First-principles data

- C₆H₁₀BrNPbS₂ in P1̄, No. 2: PET-OMAD-S+D3(BJ) (machine-learned potential) lowest ω_opt(Γ) (< 0 if imaginary) 27.31 1/cm